First-principles data

Task: estimate the HSE06 on r2SCAN geometries result for an O atom (bonded to 2 In and 2 Ga; 2.74 Å from the defect) at an O vacancy holding two H (charge 0; as two H on metals; the missing O was bonded to 1 In, 1 Ga and 1 Zn; nearest metals Ga at 1.8 Å, Zn at 1.9 Å, In at 2.2 Å, Ga at 3.2 Å and Ga at 3.5 Å) in amorphous In-Ga-Zn-O (In:Ga:Zn = 3:2:1) (remark: such values missed their lab check; a learned potential made the glass).
Answer: ¹⁷O quadrupole coupling constant (C_Q) 2.48 MHz

Task: estimate the HSE06 hybrid DFT result for the Si$_\text{Al}$–Si$_\text{Al}$ pair in theta-Al$_2$O$_3$ (charge -1, spin 1/2, on the Al site with 4 O at a mean 1.77 Å and the Al site with 6 O at a mean 1.93 Å, about Cs symmetry, nucleus: Al with 6 O at 1.82 to 2.05 Å, 4.78 Å from the atom with the most spin) (remark: this charge is never the stable one).
Answer: ²⁷Al C$_Q$ 5.08 MHz, quadrupolar asymmetry parameter η$_Q$ 0.79, ∫(ρ↑ − ρ↓) dV over the atom's Voronoi cell 0.008 electrons, s-orbital spin population in the atom's PAW sphere 0.004 electrons, p-orbital spin population in the atom's PAW sphere 0.003 electrons and d-projected spin magnetization within the atom's PAW sphere 0.001 electrons

Q: What does ωB97M-V//r2SCAN+rVV10 give for atomic N adsorbed on bare anatase TiO2(001) (coverage 0.78 per nm²) (remark: not checked against measurements; the real surface's reconstruction is left out; the surface is metastable, as it has a lower form; a bond of the surface opens)?
A: The adsorption energy, defined as E(adsorbate/surface) − E(surface) − E(free adsorbate) is -2.52 eV and the binding energy relative to ½ N$_2$ (negative = more stable than ½ N$_2$) is 2.49 eV.

Task: estimate the ωB97X-D3(BJ) result for gaseous CrO2(SiCl3)Cl (remark: a species has a lower, rearranged form).
Answer: dipole moment 0.92 D

Task: estimate the DFT (PBEsol) result for the band of the O-H stretch of hydrogen-bonded OH bonded to Hf and Si (one mode per cell) at the reacting site before the step O-HfCl3* + glycol → O-HfCl2(OCH2CH2OH)* + HCl (earlier: HfCl4 binds at O-H and loses Cl as HCl) on Q³ α-cristobalite SiO$_2$(101) surface (4.9 SiOH nm⁻²) (lateral cell size 1.6 nm²) (remark: not checked against measurements; rough, from few k-points).
Answer: IR band intensity per simulation cell (sum over both field directions parallel to the surface) 860 km/mol

Task: estimate the DD-r2SCAN result for the O$_\text{C}$–Va$_\text{C}$ pair in 4H-SiC (space group P6$_3$mc) (hk configuration on C sites, total magnetic moment 1 μ_B for q = +1 and 0 μ_B for q = 0) (remark: such barriers missed their lab check, and real ones can be far lower).
Answer: classical barrier to electron trapping by the defect in charge state +1, from configuration-coordinate curves 0.64 eV, Marcus barrier height for electron trapping at the defect with charge +1 0.59 eV and E$_b$ (Marcus), hole capture, q = 0 0.82 eV

Task: estimate the r2SCAN+rVV10 result for the reaction Ga-O + HBr → Ga-Br + H-O of one molecule with one Ga-O bond in amorphous InGaZnO4 (at one 1.84 Å bond picked as typical, with the attacked Ga bonded to 4 O, and the leaving O to 2 Ga and 1 Zn at angles of 118° and 122° to the bond) (remark: this method missed its lab check on reaction energies; a learned potential made the glass; other bonds change too; the search is unsure in glasses with a metal; the molecule falls apart with no barrier; the attacked bond doesn't fully break; includes a lasting rearrangement of the glass).
Answer: ΔG$_{rxn}$ (25 °C, each gas at 1 bar) 2.42 eV, ΔG$_{rxn}$ (400 °C, each gas at 1 bar) 3.03 eV and ΔG$_{rxn}$ (900 °C, each gas at 1 bar) 3.81 eV

Q: What does HSE06 on r2SCAN geometries give for an O atom (bonded to 1 Ga and 2 Zn; 3.10 Å from the defect) at an O vacancy holding two H (charge +2; as one H on metal and a hydroxyl; the missing O was bonded to 1 Ga and 3 Zn; nearest metals Zn at 1.7 Å, Zn at 2.0 Å, Zn at 2.9 Å, Ga at 3.0 Å and Zn at 3.1 Å) in gallium zinc oxide (amorphous, 1 Ga per 2 Zn) (remark: such values missed their lab check; a learned potential made the glass; includes a lasting rearrangement of the glass)?
A: The ¹⁷O quadrupole coupling constant (C_Q) is 4.04 MHz.

Task: estimate the r2SCAN meta-GGA result for C_O near the a-Al$_2$O$_3$/a-InGaZnO$_4$ interface (a-InGaZnO$_4$ side of interface 1, d = 2.8 Å) (remark: one site in one model; one charge is only metastable; the glass itself may hold the carrier; includes a wider rearrangement of the stack; an unsure charge correction; the same calculation in HSE06 missed its lab check).
Answer: ε(+6/+4) − E$_{VBM}$, a-InGaZnO$_4$ 1.93 eV

Q: What does r2SCAN meta-GGA give for TiAl (space group P4/mmm) (L1_0 structure, uniaxial strain normal to (001), lateral lattice fixed) (remark: run without spin, though a magnetic state lies lower at the highest stress; past the first instability in r2SCAN)?
A: The stiffness of the softest long-wavelength acoustic mode at a tensile strain of 6% is 23.5 GPa, the stiffness of the softest long-wavelength acoustic mode at a tensile strain of 12% is 10.6 GPa, the stiffness of the softest long-wavelength acoustic mode at a tensile strain of 18% is 6.8 GPa and the stiffness of the softest long-wavelength acoustic mode at a tensile strain of 30% is -4.0 GPa.

Task: estimate the r2SCAN ΔSCF on r2SCAN+rVV10 geometries result for a surface Ga atom (bonded to 3 N, and to O of the adsorbate; 0.1 Å below the adsorbate-free surface's top heavy atom) beside reacted AlMe2(OiPr) (split into C4H10AlO (on Ga and N) and CH3 (on Ga)) on pristine GaN (10$\bar{1}$0) facet (adsorbed at a surface density of 1.01 × 10¹⁴ per cm²) (remark: its lab check passed, but had no case like this; its calibration, in a metal, may not carry over; other products may be lower).
Answer: Ga 2p3/2 binding energy (referenced to the vacuum level of the adsorbate-free surface, calibrated to one measured line) 1121.87 eV

Q: What does DD-PBE0 on HSE06 geometries give for the point defect Nb$_\text{Zr}$ in m-ZrO$_2$ (charge -1, spin 1, about C1 symmetry, nucleus: O with 2 Zr at 2.01 to 2.09 Å and 1 Nb at 2.13 Å, 2.13 Å from the atom with the most spin)?
A: The isotropic hyperfine interaction with the oxygen-17 nucleus is 3.17 MHz, the ¹⁷O anisotropic hfi parameter (A∥ − a)/2 is 1.33 MHz, the ¹⁷O C$_Q$ is -1.39 MHz and the ∫(ρ↑ − ρ↓) dV over the atom's Voronoi cell is 0.070 electrons.

Task: estimate the r2SCAN meta-GGA result for an O atom (bonded to 3 Ga; 2.74 Å from the defect) at interstitial H (charge +1; as a hydroxyl; nearest metals Ga at 2.3 Å, Ga at 2.4 Å, Ga at 2.7 Å, Ga at 2.9 Å and Ga at 3.1 Å) in amorphous Ga-Zn oxide (Ga:Zn = 5:1) (remark: not checked against measurements; a learned potential made the glass; without the cell's charged background, about 0.2 eV higher per unit of positive charge; with the core hole its sign may differ).
Answer: initial-state contribution to the O 1s binding energy shift from the average over O atoms in the defect-free film 0.35 eV and initial-state contribution to the O 1s binding energy shift, referenced to the same atom with no defect present 0.07 eV

Task: estimate the rev-vdW-DF2//r2SCAN+rVV10 result for the reaction O-H* + O-ZnCl* → (O)2Zn* + HCl (later ligand exchange; following O-H* + ZnCl2 → O-ZnCl* + HCl; the grafted Zn is bonded to one O and one OH of the surface) on hydroxylated wurtzite ZnO(0001), with 5.6 bridging OH per nm² (periodic cell with a 1.08 nm² cross section) (remark: r2SCAN+rVV10 missed its lab check on barriers; the polar slab has an unscreened field; the saddle may be that of another motion).
Answer: E$_a$ 2.35 eV, reverse barrier from the adsorbed products 0.11 eV and overall barrier for reaction and desorption, taken as the largest uphill energy difference from any earlier to any later state 2.61 eV

Q: What does rev-vdW-DF2 give for CHCC* dissociation to CCC* + H* on the RuAl(110) surface exposing both Al and Ru?
A: The C-H bond length in the transition state (breaking bond) is 1.55 angstrom, the magnitude of the TS imaginary frequency with the slab atoms held fixed is 905 1/cm, the net charge on the adsorbate at the saddle point (Bader partitioning) is -1.52 e and the zero-point energy correction to the forward activation energy is -0.15 eV.

Q: What does HSE06 on r2SCAN geometries give for an O atom (bonded to 3 In and 1 Ga; 3.24 Å from the defect) at an O vacancy holding one H (charge -1; as H on metal; the missing O was bonded to 2 In and 1 Ga; nearest metals Ga at 1.8 Å, In at 2.0 Å, In at 2.4 Å, In at 3.4 Å and In at 3.5 Å) in amorphous In-Ga oxide (In:Ga = 2:1) (remark: such values missed their lab check; a learned potential made the glass; it may ionize in a larger cell; metals trap two of the electrons, and in HSE06 such forms are almost never as stable as charge +1; includes a lasting rearrangement of the glass)?
A: The ¹⁷O quadrupole coupling constant (C_Q) is 4.34 MHz.